{"formula": "pair of neutral B and Rb atoms in vacuum", "case": "most stable electronic state found", "xc": "scalar-relativistic r2SCAN", "ε_HOMO(R = 0.9 Å) [eV]": -4.43, "ε_HOMO(R = 1 Å) [eV]": -4.32, "ε_HOMO(R = 1.1 Å) [eV]": -4.14, "ε_HOMO(R = 1.2 Å) [eV]": -3.98, "ε_HOMO(R = 1.3 Å) [eV]": -3.87, "ε_HOMO(R = 1.4 Å) [eV]": -3.86}
{"formula": "reaction CH4* → CH3* + H* on CsCl-type RuSi(110)", "xc": "non-spin-polarized r2SCAN+rVV10//rev-vdW-DF2", "remark": "the same calculation in rev-vdW-DF2 missed its lab check; these minima needn't be the lowest", "forward E_b with the local minimum just ahead of the TS on the path as initial state [eV]": 1.008, "transition-state energy relative to the local minimum just after it on the reaction path [eV]": 0.117}
{"formula": "the gas-phase reaction TaHCl4 → TaCl3 + HCl", "xc": "PBE0-D3(BJ)", "remark": "not checked against measurements; the saddle lies below the separated products", "ΔH‡ (298 K), one step [kJ mol⁻¹]": 241.2, "entropy change from reactants to transition state at 298 K and 1 bar, one step [J/(mol K)]": 20}
{"formula": "gas-phase dissociative ionization e⁻ + Ir(C5Me5)(C2H4) → Ir(C2H4) + C5Me5⁺ + 2 e⁻", "xc": "PBE0-D3(BJ)//ωB97X-D3(BJ)", "remark": "not checked against measurements", "thermochemical threshold E_th(0 K) [eV]": 10.74}
{"formula": "amorphous carbon-doped silicon oxide (SiCOH) with a methyl/Si molar ratio of two thirds (represented by Si27C18O45H54)", "case": "reaction Si-CH3 + H2 → Si-H + CH4 of one molecule with one Si-CH3 bond, for one 1.83 Å Si–C bond selected for low transition-state energy, attacked Si coordinated by 3 O and 1 C, leaving C by 3 H and 1 Si, at 110°, 111° and 113° to the breaking bond", "xc": "r2SCAN+rVV10", "remark": "this method missed its lab check on reaction energies; the glass is a bond-switching model", "reaction Gibbs energy including by-product desorption to the gas phase at 25 °C and 1 bar of each gas [eV]": 0.02, "reaction Gibbs energy including by-product desorption to the gas phase at 400 °C and 1 bar of each gas [eV]": -0.04, "reaction Gibbs energy including by-product desorption to the gas phase at 900 °C and 1 bar of each gas [eV]": -0.05}
{"formula": "an O vacancy in amorphous In-Ga-Zn oxide (In:Ga:Zn = 1:4:1)", "case": "Fermi level at the conduction band minimum, against ½O2", "xc": "DD-PBE0", "remark": "a learned potential made the glass; not checked against measurements", "standard deviation of the formation energy over sites, charge state +2 [eV]": 0.69}
{"formula": "gas-phase reaction Mo(MeCp)(CO)(NO) + Si(OH)(NH2)3 → MoH(OSi(NH2)3)(MeCp)(CO)(NO)", "case": "second reactant: a molecular model of a silanol on nitride; surface modeled: silicon nitride", "xc": "ωB97X-D3(BJ)", "r_H–O (broken bond, product geometry) [Å]": 3.47, "Mayer's bond order for the ruptured hydrogen-oxygen bond in the reaction product": 0.00, "length of the newly formed Mo–H bond in the product [Å]": 1.69, "Mayer's bond order for the new molybdenum-hydrogen bond in the reaction product": 0.78, "length of the newly formed Mo–O bond in the product [Å]": 2.02, "Mayer's bond order for the new molybdenum-oxygen bond in the reaction product": 0.74}
{"formula": "NiSi(010) (clean surface, Pnma indexing, b = shortest axis)", "case": "surface Ni atom (bonded to H and 4 Si, and to Si of the adsorbate; 0.1 Å above the adsorbate-free surface's top heavy atom) beside reacted trisilylamine (split into H7NSi3 (on Ni and Si), H (on Si) and H (on Ni)), 0.89 nm⁻² coverage", "xc": "RPBE ΔSCF on r2SCAN+rVV10 geometries", "remark": "its lab check passed, but had no case like this; the thin slab distorts; the surface is metastable, as it has a lower form; its calibration, in a metal, may not carry over; other products may be lower", "Ni 2p3/2 core-level binding energy relative to E_F (calibrated against one experimental peak) [eV]": 853.19}
{"formula": "gaseous Pd(OAc)", "case": "name: (acetato)palladium", "xc": "B2GP-PLYP-D3(BJ)//ωB97X-D3(BJ)", "remark": "not checked against measurements", "IE_ad [eV]": 8.51, "adiabatic electron affinity (AEA) for forming the rearranged anion [eV]": 1.55, "vertical electron detachment energy of the rearranged anion [eV]": 2.57}
{"formula": "Mg segregated at the Σ5 (310)[001] symmetric tilt grain boundary in fcc Al", "case": "solute coverage of one atom per 1.01 nm²", "xc": "DFT (PBEsol)", "remark": "only its sign in r2SCAN was checked against measurements", "Rice-Wang change in cleavage work per impurity atom (negative when embrittling), impurity left in place on cleavage [eV]": 0.14}
{"formula": "Si-terminated HfSi(210) slab with HfBr adsorbed (bulk axes b < c < a)", "xc": "rev-vdW-DF2", "remark": "this method missed its lab check", "formation energy referenced to solid Hf and gas-phase HBr and H2 [eV]": -1.33}
{"formula": "the gas-phase dissociative electron attachment e⁻ + MoOCl → MoO⁻ + Cl", "xc": "PBE0-D3(BJ)//ωB97X-D3(BJ)", "remark": "not checked against measurements; a ground state's spin is unsure", "thermochemical threshold E_th(0 K) [eV]": 3.74}
{"formula": "oxygen adatom defect on an unsupported 2H-WSe2 monolayer with 2% in-plane biaxial tensile strain", "xc": "dielectric-dependent range-separated hybrid r2SCAN", "thermodynamically stable charge state with the Fermi level at mid-gap [e]": 0.00, "lone stable charge state [e]": 0.00}
{"formula": "Y+Ta co-substituted ZrO2 with the tetragonal P42/nmc structure (cation-site fractions: 12.5% Y, 12.5% Ta)", "case": "no applied stress, one SQS realization with cell contents Zr24Y4Ta4O64", "xc": "DFT (PBEsol)", "remark": "not checked against measurements", "ε_∞ (mean)": 5.47}
{"formula": "gaseous GaMe(tBu)", "case": "name: (tert-butyl)(methyl)gallium", "xc": "ωB97M-V//ωB97X-D3(BJ)", "weight of Ga-centered 4p orbitals in the relaxed anion's excess-electron orbital [%]": 41, "weight of Ga-centered 4s orbitals in the relaxed anion's excess-electron orbital [%]": 25, "weight of C-centered 2p orbitals in the relaxed anion's excess-electron orbital [%]": 18, "weight of H-centered 1s orbitals in the relaxed anion's excess-electron orbital [%]": 7, "portion of the geometry-optimised anion's extra-electron orbital falling outside the shells occupied in the free atoms [%]": 6, "RMS radius of the excess-electron orbital in the relaxed anion [Å]": 2.2}
{"formula": "(111)-oriented bixbyite In2O3 with a clean surface", "case": "reaction In(hfac)* + Hhfac(g) → In(hfac)2* + H* (on O) at a top In atom (originally bonded to 5 O), cell area 1.78 nm²", "xc": "ωB97M-V//r2SCAN+rVV10", "remark": "not checked against measurements; a state may be metastable", "reaction energy ΔE for taking up the ligand [eV]": -1.66}